First-principles data

[r2SCAN+rVV10] RbPaTe2 (space group R-3m, no. 166): minimum Pa–Te interatomic distance = 3.15 Å, minimum Rb–Te interatomic distance = 3.59 Å
[r2SCAN] Mn5Pd4Pt (space group Pmmm, no. 47): calculated E_gap = 0.00 eV